DFT results

1. Ag₅Hg₂In₅(SO₄)₁₂ (space group No. 3): HSE06 hybrid DFT volume per atom 14.5 Å³/atom
2. Ca₂Ge (calcium germanide) (space group No. 189): HSE06 hybrid DFT calculated minimum direct band gap 0.33 eV, calculated band gap with SOC 0.33 eV